Calculated properties

## GeSiO₄ (P1), P1 order with 50% unlike pairs
PBE results
mean atomic volume: 16.2 A^3/atom

## rock-salt TiN (Fm-3m), +2% uniaxial strain along [001], other dimensions held
PBE results
mean distance to the closest neighbouring atom: 2.124 Å
min. N–1NN distance: 2.124 Å
longest N–X distance (X = first-shell neighbor): 2.166 Å

## Pt₃Fe (Pm-3m), on the lattice of Ni3Fe
PBE results
electronic density of states near the Fermi level (within about 0.2 eV): 1.084 states/eV per atom
Hill-averaged shear modulus GH: 269.4 GPa
Young's modulus E in the Hill approximation: 727.1 GPa
stiffness matrix element C11: 1026 GPa
stiffness matrix element C12: 696.3 GPa
stiffness matrix element C44: 374.5 GPa

## Nb₂NiC₂ (P4/mbm)
PBE results
unit cell dimension a: 5.806 Å
unit-cell parameter c: 3.209 Å